Computed values

We ran r2SCAN+rVV10 on the 6-cation-layer CeO2(111) slab (fluorite, Fm-3m) in vacuum (adsorbate-free (1 × 2) surface unit cell) (remark: not checked against measurements) and found that its mean cation Bader charge Q_B in cation layer 1 from the surface, averaged over the upper and lower faces is 2.37 e, its mean cation Bader charge Q_B in cation layer 2 from the surface, averaged over the upper and lower faces is 2.39 e and its mean cation Bader charge Q_B in cation layer 3 from the surface, averaged over the upper and lower faces is 2.39 e.
We ran r2SCAN+rVV10 on a free-standing rutile (P42/mnm) SnO2(110) slab with 6 cation layers (adsorbate-free (2 × 1) surface unit cell) (remark: not checked against measurements) and found that its mean cation Bader charge Q_B in cation layer 1 from the surface, averaged over the upper and lower faces is 2.52 e, its mean cation Bader charge Q_B in cation layer 2 from the surface, averaged over the upper and lower faces is 2.60 e and its mean cation Bader charge Q_B in cation layer 3 from the surface, averaged over the upper and lower faces is 2.60 e.